Calculated properties

Calculations on the gas-phase dissociative electron attachment e⁻ + TeMe(OtBu) → Te(OtBu) + CH3⁻ with PBE0-D3(BJ)//ωB97X-D3(BJ) (remark: not checked against measurements) yield a thermochemical threshold Eth(0 K) of 2.29 eV.
Calculations on the gas-phase formation of SiF2(CH3)2 and CH4 from SiF(CH3)3 and HF by protonolysis with transition-state theory with Eckart tunneling on PW6B95-D3(BJ)//ωB97X-D3(BJ) (remark: the same calculation in ωB97M-V missed its lab check on rates) yield a log₁₀ of the rate coefficient in cm³ molecule⁻¹ s⁻¹ at 100 °C in the high-pressure limit of -30.2, a log₁₀ of the rate coefficient in cm³ molecule⁻¹ s⁻¹ at 200 °C in the high-pressure limit of -26.7, a log₁₀ of the rate coefficient in cm³ molecule⁻¹ s⁻¹ at 300 °C in the high-pressure limit of -24.3 and a log₁₀ of the rate coefficient in cm³ molecule⁻¹ s⁻¹ at 400 °C in the high-pressure limit of -22.6.
Calculations on a nearest-neighbor Sn_Si–S_Si pair in Si (charge +1, spin 1/2, about C3v symmetry, nucleus: Sn with 3 Si at 2.53 Å and 1 S at 2.65 Å, part of the defect, 4.03 Å from the atom with the most spin) with r²SCAN on HSE06 geometries (remark: probably depends on the cell's size; the isotropic part lacks core polarization) yield a Fermi contact term of the ¹¹⁹Sn hyperfine interaction of 33.1 MHz and an axial component b of the tin-119 hyperfine tensor (A∥ = A_iso + 2b) of -48.4 MHz.
Calculations on an O atom (bonded to 1 Ga and 3 Zn; 2.65 Å from the defect) at an O vacancy holding one H (charge -1; as H on metal; the missing O was bonded to 2 Ga and 1 Zn; nearest metals Ga at 1.7 Å, Zn at 1.9 Å, Ga at 2.5 Å, Zn at 3.2 Å and Ga at 3.3 Å) in amorphous In-Ga-Zn-O (In:Ga:Zn = 1:3:6) with HSE06 on r²SCAN geometries (remark: such values missed their lab check; a learned potential made the glass; it may ionize in a larger cell; metals trap two of the electrons, and in HSE06 such forms are almost never as stable as charge +1) yield an oxygen-17 quadrupolar coupling C_Q of 3.38 MHz.
With r²SCAN, we obtain for V replacing Si at an edge-type threading dislocation with an a-type Burgers vector in SiC (P6_3mc, No. 186) (4H polytype, Burgers vector 1/3⟨11-20⟩, line along [0001], glide plane (1-100), lowest core structure found, one defect per 10.1 Å of line) (remark: not checked against measurements; an electronic state is unsure) a +1/0 charge-state transition energy at the dislocation core, referenced to the bulk valence band edge of 0.77 eV, a 0/-1 charge-state transition energy at the dislocation core, referenced to the bulk valence band edge of 1.23 eV, a bulk defect level (+1/0) above Ev of 0.98 eV and a bulk defect level (0/-1) above Ev of 1.75 eV.
Calculations on (001)-oriented polar orthorhombic Hf0.5Zr0.5O2 (space group Pca2_1) between short-circuited (110)-oriented molybdenum electrodes (8 cation planes thick, ordered alloy, bcc Mo strained to fit the film, abrupt single-domain model, polarization counted from cubic fluorite, with Ti in place of the metal of the electrode's first plane at its top interface) with r²SCAN+rVV10 (remark: not checked against measurements) yield an excess energy of the P↑ state over the P↓ state of 0.64 J m⁻² and a first-order estimate of the voltage applied to the top electrode for equal stability of both polarities of -0.64 V.
With PBE0-D3(BJ)/SMD//B3LYP-D4, we obtain for the aqueous oxidation of the Ge-Ge bond of Ge(OH)3-GeH3 (a cluster model of germanium) by peracetic acid with HF (3 further explicit waters, etchant at 1 mol/L, its parts already together, an alternative to the lowest path found, multistep oxidation) (remark: this method missed its lab check; ωB97M-V's barriers for Ge and SiGe are far above those from measured etch rates) an effective activation Gibbs energy at 25 °C (maximum rise above the lowest preceding minimum, reactants included) of 86.7 kJ/mol.
Calculations on OH/H2O-terminated AlN(0001) (3:1, one ligand on every top Al) after HF adsorption at 1.0 nm⁻² (1.00 nm² cell) with r²SCAN+rVV10 (remark: a rebuilt layer, which a real surface needn't reach; from a provisional projection; the polar slab has an unscreened field; the starting surface has a lower form) yield an initial-state average ICOHP of the back bonds to Al left unbroken, for surface N that gains 1 added H neighbours of -5.66 eV and a mean ICOHP of the intact N–Al back bonds after modification, for surface N bonded to 1 added H of -5.46 eV.
With r²SCAN+rVV10//rev-vdW-DF2, we obtain for the conversion of adsorbed CH2CHCHO and adsorbed oxygen into adsorbed CH2CHCO and adsorbed OH on Ni(111) (remark: the same calculation in rev-vdW-DF2 missed its lab check) an activation barrier from reactants adsorbed at infinite separation of 1.42 eV.
With GGA-PBEsol, we obtain for the band of the symmetric Hf-O stretch of O bonded to two Hf (one mode per cell) at the reacting site after the step O-H* + O-HfCl3* → (O)2HfCl2* + HCl (earlier: HfCl4 binds at O-H and loses Cl as HCl) on amorphous HfO2 with 6.7 OH per nm² (1.2 nm² cell) (remark: such values missed their lab check in r2SCAN+rVV10; one small patch, and a learned potential made the glass; the product may have lower forms) a harmonic frequency of 598 1/cm.
With r²SCAN + one-dimensional multiphonon theory with HSE06 coupling, we obtain for a nearest-neighbor H_i–V_Si pair in alpha-quartz SiO2 (net spin 1 μB at charge 0 and 0 μB at charge -1, in a metastable form at charge 0 and -1) (remark: from an extrapolated curve; other routes probably dominate; such values missed their lab check badly, and real capture can be far faster) a direct MPE hole capture cross section at 300 K (initial charge -1) of 4.7e-16 cm².
With ωB97M-V/SMD//B3LYP-D4, we obtain for In–As bond cleavage in In(OH)2(H2O)-AsH2 (a cluster model of InAs) by OH⁻ in aqueous solution (1 further explicit water, etchant at 1 mol/L, hydrolysis) (remark: this method missed its lab check; the metal has fewer neighbors than in many solids, so may react far more easily than its film; the metal may hold too few waters; with so few waters the barrier may be far off; ωB97M-V's barriers on metals are below measured ones) an effective activation Gibbs energy at 25 °C (maximum rise above the lowest preceding minimum, reactants included) of 107.4 kJ/mol and a log10 of the reaction rate per bond in 1/s from the Eyring equation at 25 °C with 1 M etchant of -6.0.
Calculations on an ordered monolayer of the carboxylic acid C12H24O2 (R-COOH → RCOO* + H*, R = undecyl, H* on a surface anion) on uncoated rutile-phase TiO2(110) (3.49 molecules per nm², 2 per cell) with rev-vdW-DF2 (remark: this kind of calculation missed its lab check; sensitive to the slab's thickness) yield a ML thickness (top atom of uncoated substrate to top atom of film, leaving out H) of 11.1 Å.
Calculations on [TeO3]2- in aqueous media (trigonal pyramidal, singlet) with ωB97M-V/SMD//B3LYP-D4 with no outer waters yield an intrinsic atomic orbital partial charge on tellurium of 1.86 e and a mean intrinsic atomic orbital (IAO) charge per oxo group of -1.29 e.
With HSE, we obtain for a nearest-neighbor Sn_Zn–Si_Zn pair in ZnO (zinc oxide) (in its lowest form at each charge) (remark: not checked against measurements) a lowest principal value of the elastic dipole tensor for q = +2, EF = E_VBM (positive = expansive) of 7.1 eV, an intermediate principal value of the elastic dipole tensor (positive = expansive) for charge state +2, Fermi level at the VBM of 7.3 eV and a maximum principal elastic dipole, charge +2, EF − E_VBM = 0 (positive for expansion) of 14.6 eV.
With rev-vdW-DF2, we obtain for CNH2 adsorbed on the (100) facet of NiAl with Al as the terminating layer a closest C(ads)–Al(surf) contact of 2.01 Å, a closest C(ads)–Ni(surf) contact of 2.23 Å, a closest N(ads)–Al(surf) contact of 2.00 Å, a d_C–N of the adsorbed species of 1.52 Å and a d_N–H of the adsorbed species of 1.03 Å.
Calculations on an unsupported (111) film with a thickness of 3 nm, made of Co (Fm-3m, No. 225) (15 atomic layers) with GGA-PBEsol yield a relaxed d_1,2 (top layer = 1) of 1.938 Å, a relaxed d_2,3 (top layer = 1) of 2.034 Å and a relaxed d_3,4 (top layer = 1) of 1.985 Å.
Calculations on an unsupported (001) film with a thickness of 1.11 nm, made of NiSi (nickel silicide) (Pnma, No. 62) (16 atomic layers, both faces Si-terminated and cut 0.59 Å above the next Ni layer, with 5.9 O atoms/nm² adsorbed in an ordered layer on the top face, 300 K, current along [010]) with PBEsol on rescaled r²SCAN geometries (remark: not checked against measurements) yield a ballistic conductance per width G/W at -0.2 eV relative to the Fermi level of 6.17 G₀/nm, a ballistic conductance per width G/W at -0.1 eV relative to the Fermi level of 5.78 G₀/nm, a ballistic conductance per width G/W at +0.1 eV relative to the Fermi level of 6.09 G₀/nm and a ballistic conductance per width G/W at +0.2 eV relative to the Fermi level of 5.85 G₀/nm.
With PBEsol on HSE06 geometries, we obtain for a nearest-neighbor V_O–Cl_O pair in monoclinic ZrO2 (charge +2, spin 1/2, on the O site with 3 Zr at a mean 2.09 Å and the O site with 3 Zr at a mean 2.09 Å, about C1 symmetry, nucleus: Zr with 6 O at 2.05 to 2.27 Å, with the most spin) (remark: hardly checked against measurements for such a metal; much of the isotropic part may be the PAW potential's error; the isotropic part is numerically unsure by about 3 MHz; the orbital term is left out, and may be large; the isotropic part lacks core polarization) an isotropic component of the ⁹¹Zr hyperfine tensor of -29.2 MHz.
With r²SCAN+rVV10//rev-vdW-DF2, we obtain for Al(C2H5)3/Al3Ta(110) (Al termination, N(CH3)2 precoverage 2.9 nm⁻²) (1.4 nm² cell) (remark: the same calculation in rev-vdW-DF2 missed its lab check on clean surfaces; it may split as it lands) an Ead (negative = bound) of -0.66 eV.
Calculations on an O atom (bonded to 1 In and 2 Ga; 2.98 Å from the defect) at an O vacancy (charge 0; the missing O was bonded to 1 In, 2 Ga and 1 Zn; nearest metals In at 1.6 Å, Ga at 1.7 Å, Ga at 2.3 Å, Zn at 2.8 Å and Ga at 3.4 Å) in amorphous In-Ga-Zn-O (In:Ga:Zn = 2:3:1) with r²SCAN (remark: such values missed their lab check; a learned potential made the glass) yield an oxygen-17 quadrupolar coupling C_Q of 5.78 MHz and an asymmetry parameter η of the electric field gradient tensor of 0.37.
With TASK, we obtain for interstitial carbon close to the interface of SiO2 with the (001) face of silicon (model 2) (1.3 Å into the Si from interface 1, bonded to 3 Si at charge +1, bonded to 3 Si at charge -2) (remark: one site in one model; shallow levels aren't counted) a stable charge state throughout the Si band gap of 0.00 e.
Calculations on Al_6/1T-HfS2 (monolayer) (unreacted with the surface) with rev-vdW-DF2 (remark: the same calculation in r2SCAN+rVV10 missed its lab check; a larger cell may hold a lower, longer shape) yield an energy of the heaped or upright form relative to the flat-lying form of 0.03 eV.
With rev-vdW-DF2 on r²SCAN+rVV10 geometries, we obtain for the reaction La-O + H2S → La-SH + H-O of one molecule with one La-O bond in La2Si2O7 glass (at one 2.43 Å bond picked as typical, with the attacked La bonded to 6 O, and the leaving O to 1 Si and 2 La at angles of 116° and 136° to the bond) (remark: barely checked against measurements; a learned potential made the glass; other bonds change too; probably about 0.2 eV too low, to judge by coupled cluster on molecules; the search is unsure in glasses with a metal; the attacked bond doesn't fully break; a higher saddle may lie on the way) an energy of the activated complex relative to the free gas and the bare glass of 1.54 eV and an E_act with respect to the molecule's most favorable state next to the bond of 0.69 eV.
Calculations on Nb at the Mo(110)/TaN(0001) coincidence interface with N-terminated WC-type TaN (one solute atom per 1.05 nm², matched at 15:14 surface cells, rotated by 0.4°, TaN strained by 1.4% and -0.7%) with r²SCAN (remark: not checked against measurements; an idealized interface, with no sites tried inside the TaN) yield an impurity segregation energy from substitutional solution in bulk molybdenum, energetically most favourable site (negative if bound) of -0.68 eV.
With LAK on r²SCAN geometries, we obtain for an O atom (bonded to 2 Ga and 1 Zn; 2.97 Å from the defect) at an O vacancy with one H 2.1 Å away (charge -1; as H on metal; the missing O was bonded to 1 Ga and 2 Zn; the metals nearest to the vacant site are Ga at 1.5 Å, Zn at 1.6 Å, Zn at 1.9 Å, Ga at 3.3 Å and Zn at 3.4 Å) in amorphous In-Ga-Zn oxide (In:Ga:Zn = 1:1:4) (remark: such values missed their lab check; a learned potential made the glass; it may ionize in a larger cell; metals trap two of the electrons, and in HSE06 such forms are almost never as stable as charge +1) an oxygen-17 quadrupolar coupling C_Q of 4.20 MHz.
Calculations on a shorted MIM capacitor with a wurtzite Zn0.67Mg0.33O(0001) dielectric and W(110) electrodes (8 cation planes thick, ordered alloy with zigzag chains of the rarer cation, bcc W strained to fit the film, single domain) with HSE06 band edges on the r²SCAN+rVV10 line-up (remark: this method missed its lab check; the electrode is strained by up to 5.7%; an interface reacted; carriers spilled into the film in r2SCAN+rVV10, so barriers and fields reflect a pinned band edge, not the interface) yield an electron barrier Φe at the interface with negative bound polarization charge of -0.31 eV, an electron Schottky barrier height with polarization pointing toward the interface of 0.39 eV, a p-type Schottky barrier with polarisation pointing away from the interface of 3.75 eV and a p-type Schottky barrier with polarisation pointing towards the interface of 3.05 eV.
With r²SCAN with semicore states, we obtain for a Ga atom (bonded to 5 O at 1.92 to 1.95 Å) in amorphous In-Ga-Zn-O (In:Ga:Zn = 3:2:1) (defect-free, quenched sample 3) (remark: such values missed their lab check; a learned potential made the glass) a ⁷¹Ga QCC (C_Q) of 14.2 MHz.
With HSE06-D3(BJ)//r²SCAN+rVV10, we obtain for the etch step F2(g) → F (on a further H) + F (on a further N), with the surface's N-H parted, which frees HF (the first reaction of F2 near the Si-N back bond of (*N)3SiF) on amorphous Si3N4 surface with 4.3 F/nm² and 4.3 NH/nm² (near the site: one N that starts bonded to Si at 1.74, Si at 1.77 and Si at 1.79 Å, 1.16 nm² cell) (remark: not checked against measurements; one patch of a glass that a learned potential made; one site of one small amorphous model; the surface is metastable, as it has a lower form) a reactant adsorption energy (negative if bound) of 0.11 eV.
With r²SCAN, we obtain for an O atom (bonded to 1 In and 2 Ga; 3.69 Å from the defect) at interstitial H (charge +1; as a hydroxyl; nearest metals Ga at 2.3 Å, Ga at 2.4 Å, Ga at 2.7 Å, Ga at 2.8 Å and In at 2.9 Å) in amorphous In-Ga-O with In:Ga = 1:1 (remark: not checked against measurements; a learned potential made the glass; without the cell's charged background, about 0.2 eV higher per unit of positive charge; with the core hole its sign may differ) an initial-state O 1s core-level shift (CLS) from the mean O binding energy in the defect-free film of 0.24 eV and an initial-state O 1s core-level binding energy shift relative to the same atom in the defect-free structure of 0.27 eV.
Calculations on Ir_i in a-SiCN:H ([H] = 21 at.%) (charge +3, Fermi level at mid-gap, mean over cells' lowest sites) with PBEsol on r²SCAN geometries (remark: not checked against measurements; the glass is a bond-switching model; the guest binds to a flaw of the glass in some cells) yield a solution energy referenced to bulk Ir of 3.00 eV and a solution energy relative to a free iridium atom of -5.38 eV.
With ωB97M-V/SMD//B3LYP-D4, we obtain for the intermediate species in Sc–O bond rupture via F⁻ attack on ScCl2(H2O)-OSc(OH)2(H2O) (a molecular model of Sc2O3) in aqueous medium (3 further explicit waters, etchant at 1 mol/L, a path on which the metal first binds the new group; at this point: with the bond whole and a new group other than water on the metal) a Sc(central)–O(leaving) Wiberg index of 0.48, a charge of the central Sc in Knizia's intrinsic atomic orbital scheme of 1.18 e, an intrinsic atomic orbital (IAO) charge of the departing oxygen of -0.85 e and a Sc–F Wiberg index for the newly created bond of 0.63.